hexagonal TiZnGa(11-20) surface (space group P-6m2), 4.2 Å thick layer
functional: r²SCAN
surface formation energy: 1.48 J/m^2

Sc3MnAl3Si2 (space group P31m), Ge substituting for Si, 1 in 6
functional: PBEsol+DMFT
remark: not the ground state
largest local d moment surviving at long times in the paramagnet: 1.951 Bohr magnetons
largest instantaneous d-electron local moment: 2.574 Bohr magnetons

tetragonal SrCuAlN (space group P4/nmm)
functional: r2SCAN+D3(BJ)-ATM+SOC
N(E) within ~0.4 eV of E_F: 0.255 states/eV per atom

rhombohedral Rh3Sn4 (space group R-3m)
functional: SG4
N(E) within ~0.2 eV of E_F: 0.446 states/eV per atom

triclinic MgPb3Te2SSe (space group P1)
functional: r²SCAN
remark: doubtful: it includes the strain energy of another functional's geometry
mixing energy relative to MgPb3S3Se and MgPb3Te3Se in the Cm structure: 27.43 meV/atom

tetragonal YMnSiN(100) surface (space group P4/nmm), 5.4 Å thick layer
functional: MACE-MPA-0 (machine-learned potential)
surface formation energy: 1.80 J/m^2

tetragonal K4AgCl5 (space group I4)
functional: GGA-PBEsol
K_0: 20 GPa

triclinic BaMnP2O7 (space group P-1), neutral phosphorus vacancy (site 1 of 2), supercell size: 44 atoms, reference: pure elements
functional: HSE
formation energy: 11.95 eV